{"compound": "Ge2IrY", "space_group": "Immm", "system": "crystal structure from r²SCAN, cell edges a, b, c in order of increasing length", "method": "r2SCAN + spin-orbit coupling", "Sharvin conductance per unit area through the (001) plane [×10¹⁵ S/m²]": 0.168, "Sharvin conductance per unit area through the (100) plane [×10¹⁵ S/m²]": 0.418, "Sharvin conductance per unit area through the (010) plane [×10¹⁵ S/m²]": 0.161, "Sharvin conductance per unit area through the (110) plane [×10¹⁵ S/m²]": 0.392, "Sharvin conductance per unit area through the (101) plane [×10¹⁵ S/m²]": 0.413, "Sharvin conductance per unit area through the (011) plane [×10¹⁵ S/m²]": 0.165}
{"compound": "bilayer of H-WSTe (Te-W-S from the bottom) on WSe2 in AbA AcA stacking", "system": "sites labeled bottom to top, uppercase for anions and lowercase for cations, strained to the same lattice parameter", "method": "HSE06-D3(BJ) on r2SCAN+rVV10 geometries", "remark": "not checked against measurements; sensitive to the layer spacing, which this method didn't relax", "total energy referenced to the AbA BaB-stacked structure [meV per unit cell]": 156.92}
{"compound": "Ge–Ge bond scission in GeH2(GeH3)-GeH3 (Ge cluster model) by aqueous OH⁻ in the presence of N(CH3)4⁺", "system": "direct reaction with 1 M pre-associated etchant without forming an adduct, 3 extra explicit solvent waters", "method": "ωB97M-V/C-PCM//B3LYP-D4", "remark": "this method missed its lab check; no saddle was found, so a constrained structure stands in for it", "G(TS1) − G(separated reactants) for Ge–O formation, Ge–Ge cleavage and H transfer at 25 °C [kJ mol⁻¹]": 79.0}
{"compound": "bulk solid MgF2", "space_group": "P42/mnm", "system": "etch reaction MgF2(s) + Hhfac(g) → MgF(hfac)(g) + HF(g)", "method": "HSE06-D3(BJ)//r2SCAN+rVV10", "remark": "only r2SCAN+rVV10 has a lab check's verdict", "ΔE_rxn per atom removed (overall reaction) [eV]": 3.31}
{"compound": "O-covered TiN(111) (1 ML O in the sites the next N layer would occupy), 1/3 of the O carrying H", "system": "trimethoxy(propyl)silane adsorbed, supercell area 0.93 nm², p_gas = 10 Pa", "method": "transition-state theory on optB88-vdW//r2SCAN+rVV10", "remark": "not checked against measurements; includes a surface proton's move", "log10 θeq of the intact molecule at 250 °C, neglecting reactions": -2.2}
{"compound": "amorphous InGaZnO4 quenched at 3 K/ps", "system": "O atom (bonded to 4 In; 2.64 Å from the defect) at interstitial H (charge -1; as H on metal; nearest metals In at 1.8 Å, Ga at 2.1 Å, Ga at 2.6 Å, Ga at 2.8 Å and Ga at 2.8 Å)", "method": "r2SCAN", "remark": "such values missed their lab check; a learned potential made the glass; usually not the lowest form at this charge; includes a lasting rearrangement of the glass", "oxygen-17 quadrupolar coupling C_Q [MHz]": 3.30, "electric-field-gradient (EFG) asymmetry η": 0.39}
{"compound": "reaction RhH(PF3)2(g) + e⁻ → Rh(PF3)2⁺(g) + H(g) + 2e⁻", "method": "r2SCAN-D4//ωB97X-D3(BJ)", "remark": "not checked against measurements", "thermodynamic energy threshold E_thr at 0 K [eV]": 10.25}
{"compound": "Cl/Ni(111) adlayer system with atomic Cl", "system": "supercell area of 0.85 nm²", "method": "r2SCAN+rVV10//rev-vdW-DF2", "remark": "not checked against measurements; its magnetic state may differ from rev-vdW-DF2's", "average formation energy per adsorbate with respect to Cl2 gas, 10.6 adsorbates/nm² [eV]": -2.04}
{"compound": "a-SiO2 surface with OH coverage of 4.1 nm⁻²", "system": "etch step (*O)3SiF + ClF3(g) → (*O)2SiF2 + *OClF2 (ClF3 breaking the Si-O back bond), cleavage of the 1.63 Å bond of the Si initially coordinated by F at 1.59 Å and O at 1.60, 1.61 and 1.63 Å, cell area 1.45 nm²", "method": "rev-vdW-DF2//r2SCAN+rVV10", "remark": "not checked against measurements; one patch of a glass that a learned potential made; one site of one small amorphous model; the reference surface relaxed to a lower form; the surface is metastable, as it has a lower form", "pre-reaction adsorption energy (negative = favorable) [eV]": -0.66, "E_rxn (product minus isolated reactants) [eV]": -1.24}
{"compound": "gas-phase Al(OH)2 fragmentation yielding Al(OH) and OH", "method": "ωB97M-V//ωB97X-D3(BJ)", "remark": "not checked against measurements", "bond dissociation energy (BDE) at 0 K [eV]": 3.16}
{"compound": "a free-standing (110) film of 2 cation layers cut from rutile (P42/mnm) TiO2", "system": "bare", "method": "r2SCAN+rVV10", "remark": "not checked against measurements", "cation sublattice layer spacing L1–L2 (L1 at the surface, both faces averaged) [angstrom]": 3.279}
{"compound": "otherwise H-terminated 4H-SiC(0001)", "system": "reaction SiH2Cl2(g) → SiH2Cl* + Cl* (dissociative adsorption) at two neighbouring top atoms (bare Si and bare Si), 0.98 nm² supercell", "method": "RPBE//r2SCAN+rVV10", "remark": "r2SCAN+rVV10 missed its lab check on barriers; a spin crossing wasn't calculated; its electronic state is in doubt", "energy barrier measured from the adsorbed state [eV]": 0.18, "transition-state energy relative to the separated reactants [eV]": 0.36, "reverse reaction barrier [eV]": 2.35, "ΔE‡_overall, largest rise from any state to a subsequent one [eV]": 0.36}
{"compound": "sublimation Al2(C4H10NO)2(Me)4(s) → Al2(C4H10NO)2(Me)4(g) (C4H10NO has SMILES CNCCC[O-])", "system": "molecular solid crystallizing in P21/c, primitive cell containing 2 formula units", "method": "r2SCAN-D4//rev-vdW-DF2", "remark": "the same calculation in rev-vdW-DF2 missed its lab check on differences between like compounds", "static energy of sublimation ΔE_sub, phonons and molecular vibrations excluded [kJ mol⁻¹]": 126.2, "subl. enthalpy (298 K) [kJ mol⁻¹]": 120.6, "static sublimation energy (D4 dispersion term only) [kJ mol⁻¹]": 70.3}
{"compound": "metallic rhodium", "space_group": "Fm-3m", "system": "migration of a substitutional Zn impurity atom into a neighboring V_Rh, hop length 2.69 Å, hop vector (0, 0.5, 0.5) in units of the lattice vectors a, b, c", "method": "r2SCAN", "remark": "not checked against measurements", "saddle-point energy relative to the initial state [eV]": 0.65}
{"compound": "platinum dialuminide", "space_group": "Fm-3m", "system": "point defect O_{i}, energetically preferred site, O with 2 Al and 1 Pt neighbors", "method": "r2SCAN", "lowest of the three local vibrational mode energies of O (host atoms fixed) [meV]": 13, "energy quantum of the second-highest of the three localised oxygen vibrations with the host held fixed [meV]": 48, "highest vibrational mode energy ħω of O (host atoms fixed) [meV]": 96}
{"compound": "unpassivated monoclinic HfO2(-111) surface", "system": "reaction ZrCl4 → ZrCl3* + Cl* (dissociative adsorption), 1.31 nm² supercell", "method": "transition-state theory on rev-vdW-DF2//r2SCAN+rVV10", "remark": "r2SCAN+rVV10 missed its lab check on barriers", "log10 k (s⁻¹) for barrier crossing from the adsorbed state, 100 °C": 6.6, "log10 k (s⁻¹) for barrier crossing from the adsorbed state, 200 °C": 7.9, "log10 k (s⁻¹) for barrier crossing from the adsorbed state, 300 °C": 8.8, "log10 k (s⁻¹) for barrier crossing from the adsorbed state, 400 °C": 9.4}